First-principles data

According to HSE06, the (110) surface of MnCo2Al3 (space group P4/mmm) (4.0 Å film) has a near-Fermi-level density of states (DOS, window half-width ≈ 0.2 eV) of 0.248 states/eV per atom, a spin polarisation in the vicinity of the Fermi level of -22.27 % and a maximum spin magnetic moment on a single atom of 4.025 μB.

According to LDA, neutral antisite Al on the P sublattice (next to 1 Al and 3 In) in rhombohedral InAlPAs (space group R3m) (32-atom cell, from the pure elements) (remark: doubtful: it includes the strain energy of another functional's geometry) has an E$_{form}$ of 2.61 eV.

According to SevenNet-0 (machine-learned potential), orthorhombic In$_2$AlN$_2$As (space group Imm2) (remark: without LO-TO splitting) has a highest-frequency Γ mode without LO–TO splitting of 540 cm⁻¹.

According to r²SCAN, tetragonal Zr$_2$AgIn (space group P4/mmm) has a lattice constant a of 3.138 angstrom and a lattice parameter c of 8.458 angstrom.

According to GGA-PBEsol, tetragonal IrCuO$_4$ (space group I4$_1$md) has a lowest zone-centre optic mode frequency (negative when imaginary) of 123.5 cm⁻¹.

According to HSE06, the (10-10) surface of 2H-CuAlO2 (space group P63/mmc) (4.9 Å film) has a CBM depth below vacuum of 2.65 eV.

According to HSE03, a (100)-oriented surface of tetragonal SrAgZnSi$_2$ (space group I-4m2) (6.4 Å film) (remark: doubtful: it includes the strain energy of another functional's geometry) has a γ$_{surf}$ of 1.02 J/m2.

At the PET-OMat-S+D3(BJ) (machine-learned potential) level, monoclinic Hf$_2$Zr$_2$SnS$_{10}$ (space group C2/m) shows a Hill-averaged shear modulus G$_H$ of 25.86 GPa, an isotropic Young's modulus in the Voigt–Reuss–Hill (VRH) scheme of 64.21 GPa and a Poisson's ratio (Voigt–Reuss–Hill average) of 0.241.

According to HSE06, a (100)-oriented surface of tetragonal TaIrZn$_2$ (space group I-4m2) (10.4 Å film) has an E$_{vac}$ − E$_F$ of 4.72 eV.

According to HSE06, monoclinic GdH$_2$O$_2$Cl (space group P2$_1$/m) has a computed widest gap in the density of states around E$_F$ of 6.126 eV, a computed electronic gap between occupied and empty levels of 6.126 eV and a maximum spin magnetic moment on a single atom of 6.851 μB.

At the r2SCAN+rVV10 level, Co2Pt3Ni4 (space group C2/m) shows a magnetic moment per atom of 0.92 Bohr magnetons per atom.

At the GGA-PBEsol level, monoclinic NbMoAs$_2$ (space group Pc) shows a Debye temperature from elastic constants of 447.9 K.

According to SOGGA, a (010)-oriented surface of monoclinic AgCuAl (space group P2$_1$/m) (11.0 Å film) (remark: doubtful) has an E$_{vac}$ − E$_F$ of 4.69 eV.

According to GGA-PBEsol, a (001)-oriented surface of orthorhombic Na$_3$BrI$_2$ (space group Immm) (13.3 Å film) has a γ$_{surf}$ of 0.20 J/m2.

According to HSE12s, a (100)-oriented surface of orthorhombic Li$_3$ClI$_2$ (space group Imm2) (8.6 Å film) has a CBM depth below vacuum of 1.78 eV.

According to HSE06, cubic Ba$_2$IrO$_6$ (space group Fm-3m) has a near-Fermi-level density of states (DOS, window half-width ≈ 0.2 eV) of 0.517 states/eV per atom.